First-principles data

1. amorphous In-Zn oxide (In:Zn = 1:2), In atom (bonded to 5 O; to 6 O without the defect; 2.66 Å from the defect) at an O vacancy (charge +2; the missing O was bonded to 4 In; nearest metals In at 2.4 Å, In at 2.4 Å, In at 2.5 Å, In at 2.7 Å and Zn at 3.0 Å): r²SCAN (remark: such values missed their lab check, which had only other elements; a learned potential made the glass; the structure isn't a minimum in HSE06) quadrupole coupling C_Q of ¹¹⁵In 253 MHz, field-gradient asymmetry η 0.50
2. Σ33 (441)[1-10] symmetric tilt grain boundary in fcc Cu: r²SCAN (remark: this method missed its lab check; a lower structure may exist; may depend on the cell's size) grain boundary energy 0.845 J/m², excess volume per area 0.18 Å